Simulation summary

* Fe12CoNiPt2 (space group I4/mmm): LDA density of states within about 0.4 eV of the Fermi level 0.918 states/eV per atom, spin polarisation near the Fermi level -49.65 %, largest spin moment on one atom 2.730 μB
* A15 Nb3Ge (space group Pm-3n), cobalt replacing germanium (Co_Ge), 1 in 8: r²SCAN density of states within about 0.4 eV of the Fermi level 1.001 states/eV per atom
* L10 AlTi, arsenic replacing aluminum (As_Al), 4.17% As: r²SCAN density of states within about 0.4 eV of the Fermi level 0.773 states/eV per atom
* NiPt2Mg (space group P4/mmm), neutral magnesium vacancy (V_Mg), 32-atom cell: r2SCAN+rVV10 density of states within about 0.4 eV of the Fermi level 0.675 states/eV per atom, spin polarisation near the Fermi level -37.57 %, largest spin moment on one atom 0.933 μB
* Co6CuAg (space group Pmm2): PBEsol+SOC density of states within about 0.4 eV of the Fermi level 1.100 states/eV per atom, largest spin moment on one atom 1.768 μB, largest orbital moment on one atom, in size 0.091 μB
* CuF3 (space group Im-3), neutral native copper interstitial (Cu_i), 32-atom cell: HSEsol density of states within about 0.4 eV of the Fermi level 0.318 states/eV per atom
* NiGe (space group P4/nmm), copper replacing nickel (Cu_Ni), 1 in 16: r2SCAN+rVV10 density of states within about 0.4 eV of the Fermi level 0.357 states/eV per atom
* SnIn3Pt2Ca2 (space group Cm), zinc replacing indium (Zn_In) (next to 5 Ca, 3 In, 3 Pt and 1 Sn), 16.7% Zn: r²SCAN density of states within about 0.4 eV of the Fermi level 0.367 states/eV per atom